DFT results

Crystal  System  Theory  Magnetic moment within the N's atomic spheres (at 5.98 fs) [μB]  Magnetic moment within the N's atomic spheres (at 12.76 fs) [μB]  Magnetic moment within the N's atomic spheres (at 19.92 fs) [μB]  Magnetic moment within the N's atomic spheres (at 31.91 fs) [μB]  Magnetic moment within the N's atomic spheres (at 47.44 fs) [μB]  Magnetic moment within the N's atomic spheres (at 64.29 fs) [μB]
N/Cu(111) at a coverage of 6.1 atoms/nm²  recoil ejection of N from the surface, kick along the outward normal to the N atom, which has 4 N-Cu bonds to the surface and lies 0.16 Å below the highest atom, 0.66 nm² cell at 0 K, one trajectory after a recoil of 6.124 eV  r2SCAN molecular dynamics  0.00  0.59  1.03  1.62  1.79  1.86